Simulation summary

Q: What does r²SCAN+rVV10 with HSE06 band edges give for Li on the Cd site in rhombohedral CdGaSbS (R3m, No. 160) (at the defect's most favorable μ limit)?
A: The formation energy (E$_{F}$ = E$_{g}$/2) is 0.31 eV.

Q: What does r²SCAN with HSE06 band edges give for interstitial Mn in anatase TiO2 (I41/amd) (in the growth that favours it most) (remark: further charges may be stable)?
A: The formation energy (E$_{F}$ = E$_{g}$/2) is -3.69 eV.